DFT results

* IrCoCu2Al4 [Cmm2]: r²SCAN (remark: doubtful) resistivity at 300 K 22.3 μΩ cm
* tetragonal TiZrSb [No. 107]: r²SCAN resistivity at 300 K 55.5 μΩ cm